Relaxed structures from a DFT study of Cr on Si's site at the Si core of the Lomer edge dislocation in SiC (F-43m)

They can include metastable forms and reference structures, such as a clean host or a free molecule. Learned potentials proposed many of the starting structures, and made any amorphous part.

The defect in the dipole's cell (C280CrSi279, charge -1, net moment 3 μB), relaxed in r2SCAN:
560
Lattice="15.3561 -15.482 -1.5404 15.3562 15.482 1.5401 0 0 12.3218" pbc="T T T"
Si 15.309 -13.824 -0.001
C 13.912 -12.654 0
C 16.96 -12.729 0
Si 18.829 -9.451 -0.003
Si 15.747 -9.399 -0.001
Si 12.737 -9.319 0
Si 9.729 -9.206 0
C 20.437 -8.363 -0.002
C 14.276 -8.264 0
C 17.314 -8.307 0
C 8.189 -8.193 0
C 11.27 -8.206 0
Si 6.648 -5.157 0
Si 9.724 -5.156 0
Si 12.731 -5.065 -0.001
Si 15.73 -4.988 0
Si 18.821 -4.953 0
Si 21.966 -4.885 0
Si 25.122 -4.883 0
C 8.187 -4.174 -0.001
C 5.174 -4.061 0.001
C 11.193 -4.051 -0.001
C 14.163 -3.903 0
C 17.215 -3.861 0
C 20.339 -3.793 0
C 26.746 -3.792 0.001
C 23.543 -3.695 0
Si 7.003 -1.029 -0.008
Si 9.321 -1.011 -0.007
Si 4.155 -0.686 0.008
Si 12.191 -0.665 -0.001
Si 1.117 -0.585 0
Si 15.249 -0.58 0
Si 18.355 -0.516 0
Si 28.729 -0.517 0
Si 21.55 -0.366 0
Si 25.536 -0.366 0
C 5.796 0.319 0.043
C 15.062 -14.909 1.541
Si 14.073 -11.565 1.54
Si 17.121 -11.636 1.539
C 18.757 -10.564 1.541
C 15.662 -10.491 1.541
C 12.676 -10.374 1.541
Si 8.188 -7.179 1.54
Si 11.272 -7.184 1.54
Si 14.286 -7.194 1.54
Si 17.325 -7.196 1.54
Si 20.437 -7.214 1.539
Si 23.545 -7.215 1.54
C 6.642 -6.174 1.54
C 9.735 -6.173 1.54
C 12.776 -6.114 1.54
C 15.787 -6.082 1.54
C 18.868 -6.079 1.54
C 21.989 -6.04 1.54
Si 8.186 -3.168 1.537
Si 5.242 -3.015 1.541
Si 11.118 -3.004 1.537
Si 14.037 -2.817 1.54
Si 17.095 -2.759 1.54
Si 20.256 -2.669 1.54
Si 26.83 -2.668 1.541
Si 23.543 -2.54 1.54
C 6.767 -2.053 1.542
C 9.596 -2.035 1.533
C 3.906 -1.776 1.548
C 12.444 -1.752 1.539
C 15.465 -1.669 1.54
C 18.559 -1.613 1.54
C 28.523 -1.614 1.541
C 21.77 -1.481 1.541
C 25.314 -1.482 1.541
Si 6.183 1.404 1.525
Si 10.142 1.443 1.536
Si 3.035 1.586 1.534
Si 13.33 1.6 1.539
Si 16.42 1.662 1.54
Si 19.44 1.758 1.54
Si 27.647 1.757 1.54
Si 22.255 2.085 1.54
Si 24.832 2.084 1.54
C 8.228 2.411 1.532
C 4.761 2.65 1.544
C 11.607 2.659 1.54
C 14.769 2.758 1.54
C 17.818 2.83 1.54
C 20.702 3.048 1.54
C 26.385 3.048 1.54
C 23.544 3.321 1.54
Si 6.63 5.924 1.531
Si 9.77 5.953 1.543
Si 12.911 6.043 1.542
Si 15.988 6.087 1.541
Si 18.996 6.164 1.54
Si 22.004 6.277 1.54
C 8.193 7.106 1.54
C 11.311 7.139 1.546
C 14.424 7.18 1.542
C 17.458 7.218 1.541
C 20.463 7.276 1.54
Si 18.993 10.411 1.541
Si 12.912 10.534 1.542
Si 15.998 10.492 1.541
C 14.513 11.621 1.541
C 17.56 11.57 1.542
Si 15.312 -13.823 3.081
C 13.914 -12.654 3.081
C 16.965 -12.728 3.081
Si 15.746 -9.398 3.081
Si 18.827 -9.448 3.081
Si 12.737 -9.318 3.081
Si 9.729 -9.206 3.081
C 20.433 -8.36 3.081
C 14.275 -8.263 3.081
C 17.313 -8.306 3.081
C 8.189 -8.193 3.081
C 11.27 -8.206 3.081
Si 6.65 -5.157 3.08
Si 9.726 -5.156 3.08
Si 12.732 -5.066 3.08
Si 15.73 -4.988 3.081
Si 18.821 -4.953 3.081
Si 21.966 -4.885 3.081
Si 25.121 -4.883 3.081
C 8.189 -4.173 3.08
C 5.176 -4.061 3.082
C 11.194 -4.051 3.079
C 14.164 -3.904 3.08
C 17.216 -3.862 3.081
C 20.339 -3.793 3.081
C 26.747 -3.792 3.081
C 23.543 -3.695 3.081
Si 7.031 -1.039 3.079
Si 9.332 -1.03 3.079
Si 4.166 -0.688 3.08
Si 12.195 -0.672 3.08
Si 1.121 -0.587 3.08
Si 15.249 -0.581 3.08
Si 18.354 -0.516 3.081
Si 28.731 -0.517 3.08
Si 21.55 -0.366 3.081
Si 25.537 -0.366 3.081
C 5.883 0.369 3.089
C 10.481 0.381 3.08
C 2.79 0.508 3.081
C 13.579 0.517 3.08
C 16.666 0.576 3.081
C 19.761 0.672 3.081
C 27.324 0.672 3.081
C 22.724 1.068 3.081
C 24.362 1.067 3.081
Si 8.195 3.568 3.074
Si 4.904 3.753 3.078
Si 11.472 3.762 3.079
Si 14.611 3.851 3.08
Si 17.66 3.918 3.08
Si 20.61 4.101 3.081
Si 26.478 4.1 3.08
Si 23.544 4.288 3.081
C 6.599 4.772 3.078
C 9.787 4.786 3.081
C 12.977 4.923 3.081
C 16.07 4.993 3.081
C 19.056 5.108 3.081
C 22.015 5.27 3.081
C 25.074 5.27 3.081
Si 11.302 8.281 3.083
Si 14.408 8.29 3.082
Si 17.445 8.287 3.081
Si 20.46 8.298 3.081
C 9.743 9.445 3.081
C 12.867 9.41 3.083
C 15.943 9.399 3.082
C 18.953 9.363 3.081
Si 14.633 12.723 3.081
Si 17.681 12.653 3.085
C 16.257 13.806 3.081
C 15.062 -14.909 4.621
Si 14.073 -11.565 4.622
Si 17.121 -11.636 4.623
C 18.757 -10.564 4.621
C 15.662 -10.49 4.621
C 12.676 -10.374 4.621
Si 8.189 -7.18 4.621
Si 11.272 -7.184 4.621
Si 14.286 -7.194 4.621
Si 17.325 -7.196 4.622
Si 20.437 -7.214 4.623
Si 23.545 -7.215 4.622
C 6.643 -6.174 4.621
C 9.735 -6.173 4.621
C 12.776 -6.114 4.621
C 15.787 -6.082 4.621
C 18.869 -6.079 4.622
C 21.989 -6.04 4.621
Si 8.187 -3.17 4.621
Si 5.248 -3.017 4.621
Si 11.121 -3.009 4.621
Si 14.038 -2.818 4.621
Si 17.096 -2.76 4.621
Si 20.256 -2.669 4.621
Si 26.831 -2.668 4.621
Si 23.543 -2.54 4.621
C 6.768 -2.049 4.621
C 9.601 -2.041 4.621
C 3.922 -1.766 4.621
C 12.446 -1.754 4.621
C 15.465 -1.67 4.621
C 18.559 -1.613 4.621
C 28.526 -1.613 4.621
C 21.77 -1.481 4.621
C 25.315 -1.481 4.621
Si 6.225 1.428 4.621
Si 10.14 1.437 4.621
Si 3.044 1.591 4.621
Si 13.328 1.599 4.621
Si 16.418 1.662 4.621
Si 19.439 1.758 4.621
Si 27.648 1.757 4.621
Si 22.255 2.085 4.621
Si 24.833 2.084 4.621
C 8.195 2.407 4.621
C 4.774 2.652 4.621
C 11.6 2.657 4.621
C 14.766 2.758 4.621
C 17.817 2.83 4.621
C 20.702 3.048 4.621
C 26.386 3.048 4.621
C 23.544 3.321 4.621
Si 6.625 5.933 4.621
Si 9.758 5.942 4.621
Si 12.906 6.04 4.621
Si 15.986 6.085 4.621
Si 18.996 6.164 4.621
Si 22.004 6.276 4.621
C 8.189 7.106 4.621
C 11.303 7.131 4.621
C 14.42 7.178 4.621
C 17.456 7.217 4.621
C 20.463 7.276 4.621
Si 18.995 10.41 4.621
Si 12.912 10.535 4.621
Si 15.997 10.491 4.622
C 14.514 11.621 4.621
C 17.56 11.568 4.624
Si 15.309 -13.824 6.163
C 13.912 -12.654 6.161
C 16.96 -12.729 6.161
Si 18.829 -9.451 6.164
Si 15.747 -9.399 6.162
Si 12.737 -9.319 6.161
Si 9.73 -9.206 6.161
C 20.437 -8.363 6.164
C 14.276 -8.263 6.161
C 17.314 -8.307 6.161
C 8.189 -8.193 6.161
C 11.271 -8.206 6.161
Si 6.65 -5.157 6.161
Si 9.726 -5.156 6.162
Si 12.732 -5.066 6.162
Si 15.73 -4.988 6.162
Si 18.821 -4.953 6.162
Si 21.966 -4.885 6.162
Si 25.122 -4.883 6.161
C 8.189 -4.173 6.162
C 5.176 -4.061 6.16
C 11.195 -4.051 6.163
C 14.164 -3.904 6.162
C 17.216 -3.861 6.161
C 20.34 -3.794 6.161
C 26.747 -3.792 6.161
C 23.543 -3.695 6.161
Si 7.031 -1.039 6.163
Si 9.332 -1.03 6.163
Si 4.166 -0.688 6.163
Si 12.195 -0.672 6.162
Si 1.121 -0.587 6.163
Si 15.249 -0.581 6.161
Si 18.354 -0.516 6.161
Si 28.731 -0.517 6.161
Si 21.55 -0.366 6.161
Si 25.537 -0.366 6.161
C 5.883 0.369 6.153
C 10.481 0.381 6.162
C 2.79 0.508 6.161
C 13.579 0.517 6.161
C 16.666 0.576 6.161
C 19.761 0.672 6.161
C 27.324 0.672 6.161
C 22.725 1.068 6.161
C 24.362 1.067 6.161
Si 8.196 3.568 6.168
Si 4.904 3.753 6.164
Si 11.472 3.762 6.162
Si 14.611 3.851 6.161
Si 17.66 3.918 6.161
Si 20.61 4.101 6.161
Si 26.478 4.1 6.161
Si 23.545 4.287 6.161
C 6.599 4.773 6.164
C 9.787 4.786 6.16
C 12.977 4.923 6.161
C 16.07 4.993 6.161
C 19.056 5.108 6.161
C 22.015 5.27 6.161
C 25.074 5.27 6.161
Si 11.302 8.281 6.159
Si 14.408 8.289 6.16
Si 17.445 8.286 6.161
Si 20.461 8.298 6.161
C 9.743 9.445 6.161
C 12.867 9.41 6.16
C 15.942 9.397 6.161
C 18.954 9.362 6.161
Si 14.634 12.722 6.161
Si 17.686 12.655 6.161
C 16.262 13.808 6.161
C 15.053 -14.911 7.701
Si 14.072 -11.566 7.703
Si 17.121 -11.641 7.707
C 18.759 -10.566 7.701
C 15.662 -10.491 7.702
C 12.676 -10.374 7.701
Si 8.188 -7.179 7.702
Si 11.272 -7.184 7.702
Si 14.286 -7.194 7.702
Si 17.325 -7.196 7.702
Si 20.438 -7.215 7.703
Si 23.547 -7.215 7.702
C 6.642 -6.174 7.701
C 9.735 -6.173 7.702
C 12.776 -6.114 7.702
C 15.787 -6.082 7.702
C 18.869 -6.079 7.702
C 21.99 -6.04 7.702
Si 8.186 -3.168 7.704
Si 5.242 -3.016 7.701
Si 11.118 -3.004 7.705
Si 14.037 -2.817 7.702
Si 17.095 -2.759 7.702
Si 20.256 -2.669 7.701
Si 26.831 -2.668 7.701
Si 23.544 -2.54 7.701
C 6.768 -2.054 7.699
C 9.597 -2.035 7.708
C 3.907 -1.776 7.695
C 12.445 -1.753 7.703
C 15.465 -1.669 7.702
C 18.559 -1.613 7.701
C 28.523 -1.614 7.701
C 21.771 -1.481 7.701
C 25.314 -1.482 7.701
Si 6.184 1.405 7.718
Si 10.141 1.443 7.706
Si 3.036 1.586 7.708
Si 13.33 1.6 7.703
Si 16.42 1.662 7.702
Si 19.44 1.758 7.701
Si 27.647 1.757 7.702
Si 22.255 2.085 7.701
Si 24.832 2.084 7.701
C 8.228 2.411 7.71
C 4.761 2.65 7.698
C 11.606 2.659 7.702
C 14.769 2.758 7.701
C 17.818 2.83 7.701
C 20.702 3.048 7.701
C 26.385 3.048 7.701
C 23.544 3.321 7.701
Si 6.63 5.924 7.711
Si 9.77 5.953 7.699
Si 12.911 6.043 7.7
Si 15.988 6.086 7.701
Si 18.997 6.164 7.701
Si 22.004 6.276 7.701
C 8.193 7.106 7.702
C 11.311 7.139 7.696
C 14.423 7.18 7.7
C 17.458 7.218 7.701
C 20.463 7.276 7.701
Si 18.995 10.41 7.701
Si 12.912 10.534 7.7
Si 15.997 10.49 7.7
C 14.514 11.62 7.701
C 17.56 11.568 7.699
Si 15.307 -13.822 9.242
C 13.907 -12.655 9.242
C 16.948 -12.738 9.242
Si 18.83 -9.453 9.242
Si 15.747 -9.399 9.242
Si 12.737 -9.319 9.242
Si 9.729 -9.206 9.242
C 20.437 -8.363 9.242
C 14.276 -8.264 9.242
C 17.314 -8.308 9.242
C 8.189 -8.193 9.242
C 11.27 -8.206 9.242
Si 6.648 -5.157 9.242
Si 9.725 -5.156 9.242
Si 12.731 -5.065 9.242
Si 15.73 -4.988 9.242
Si 18.821 -4.953 9.242
Si 21.967 -4.885 9.242
Si 25.122 -4.883 9.242
C 8.187 -4.175 9.242
C 5.174 -4.061 9.241
C 11.193 -4.051 9.243
C 14.163 -3.903 9.242
C 17.215 -3.861 9.242
C 20.34 -3.793 9.242
C 26.747 -3.792 9.242
C 23.543 -3.695 9.241
Si 7.002 -1.028 9.248
Si 9.32 -1.011 9.248
Si 4.155 -0.686 9.235
Si 12.191 -0.664 9.243
Si 1.117 -0.585 9.243
Si 15.249 -0.58 9.242
Si 18.355 -0.516 9.242
Si 28.729 -0.517 9.242
Si 21.55 -0.366 9.242
Si 25.536 -0.366 9.242
C 5.796 0.32 9.2
C 10.486 0.389 9.246
C 2.769 0.502 9.242
C 13.583 0.517 9.242
C 16.668 0.576 9.242
C 19.763 0.672 9.242
C 27.32 0.671 9.242
C 22.724 1.068 9.241
C 24.361 1.067 9.241
Si 11.491 3.768 9.243
Si 14.619 3.852 9.242
Si 17.663 3.919 9.242
Si 20.612 4.101 9.242
Si 26.478 4.1 9.242
Si 23.545 4.288 9.242
C 9.818 4.814 9.23
C 12.99 4.929 9.24
C 16.076 4.995 9.241
C 19.058 5.109 9.241
C 22.016 5.27 9.241
C 25.074 5.27 9.241
Si 11.304 8.281 9.24
Si 14.41 8.29 9.241
Si 17.446 8.287 9.241
Si 20.46 8.298 9.241
C 9.745 9.445 9.241
C 12.868 9.41 9.241
C 15.944 9.399 9.241
C 18.954 9.363 9.241
Si 14.632 12.722 9.241
Si 17.681 12.653 9.238
C 16.257 13.806 9.241
Si 8.263 3.573 9.259
Si 4.904 3.725 9.261
C 6.616 4.757 9.251
C 15.053 -14.911 10.782
Si 14.072 -11.566 10.781
Si 17.121 -11.641 10.777
C 18.759 -10.566 10.783
C 15.662 -10.491 10.782
C 12.676 -10.374 10.782
Si 8.188 -7.179 10.782
Si 11.272 -7.184 10.782
Si 14.286 -7.194 10.782
Si 17.325 -7.196 10.781
Si 20.438 -7.215 10.78
Si 23.547 -7.215 10.781
C 6.641 -6.174 10.782
C 9.735 -6.174 10.782
C 12.776 -6.115 10.782
C 15.787 -6.082 10.782
C 18.869 -6.079 10.781
C 21.99 -6.04 10.782
Si 8.181 -3.167 10.781
Si 5.238 -3.015 10.782
Si 11.115 -3.002 10.782
Si 14.036 -2.816 10.782
Si 17.095 -2.759 10.782
Si 20.256 -2.669 10.782
Si 26.83 -2.668 10.782
Si 23.544 -2.54 10.782
C 6.761 -2.056 10.781
C 9.592 -2.034 10.782
C 3.909 -1.769 10.782
C 12.443 -1.751 10.782
C 15.464 -1.669 10.782
C 18.559 -1.613 10.782
C 28.522 -1.614 10.782
C 21.771 -1.481 10.782
C 25.314 -1.482 10.782
Cr 6.402 1.46 10.783
Si 10.164 1.491 10.782
Si 3.049 1.593 10.782
Si 13.342 1.608 10.782
Si 16.425 1.664 10.782
Si 19.442 1.758 10.782
Si 27.645 1.757 10.782
Si 22.255 2.085 10.782
Si 24.832 2.084 10.782
C 8.445 2.47 10.782
C 4.704 2.628 10.782
C 11.652 2.662 10.782
C 14.783 2.759 10.782
C 17.823 2.83 10.782
C 20.704 3.048 10.782
C 26.383 3.048 10.782
C 23.544 3.322 10.782
Si 6.633 5.923 10.782
Si 9.775 5.953 10.782
Si 12.915 6.044 10.782
Si 15.99 6.087 10.782
Si 18.997 6.165 10.782
Si 22.004 6.277 10.782
C 8.195 7.107 10.782
C 11.314 7.139 10.782
C 14.426 7.181 10.782
C 17.459 7.219 10.782
C 20.464 7.276 10.782
Si 18.994 10.411 10.781
Si 12.912 10.534 10.782
Si 15.998 10.492 10.782
C 14.513 11.62 10.782
C 17.56 11.57 10.781
C 10.486 0.389 12.317
C 2.769 0.502 12.322
C 13.583 0.517 12.321
C 16.668 0.576 12.322
C 19.763 0.672 12.322
C 27.32 0.671 12.322
C 22.724 1.068 12.322
C 24.361 1.067 12.322
Si 8.264 3.573 12.304
Si 4.904 3.726 12.304
Si 11.492 3.768 12.32
Si 14.619 3.852 12.321
Si 17.663 3.919 12.322
Si 20.612 4.101 12.322
Si 26.478 4.1 12.322
Si 23.545 4.288 12.322
C 6.616 4.757 12.313
C 9.819 4.814 12.334
C 12.99 4.929 12.324
C 16.076 4.995 12.322
C 19.058 5.109 12.322
C 22.015 5.27 12.322
C 25.074 5.27 12.322
Si 11.304 8.281 12.324
Si 14.41 8.291 12.323
Si 17.446 8.287 12.322
Si 20.46 8.299 12.322
C 9.745 9.445 12.322
C 12.868 9.41 12.323
C 15.944 9.399 12.322
C 18.953 9.364 12.322
Si 14.632 12.723 12.322
Si 17.683 12.658 12.322
C 16.255 13.806 12.322
